DFT results

| formula | case | method | remark | ε_vert(+1→+2) − E_VBM [eV] | vertical charge transition level below the CBM, charge +1 to +2 [eV] | ε_vert(0→-1) − E_VBM [eV] | vertical charge transition level below the CBM, charge 0 to -1 [eV] |
|---|---|---|---|---|---|---|---|
| non-crystalline Al25Hf12.5O62.5 (at.%) | Cr substituting for Al (Cr_Al), site average | hybrid DFT (HSE06) | this method missed its lab check; a learned potential made the glass; often inside a band | -0.37 | 6.11 | 5.62 | 0.11 |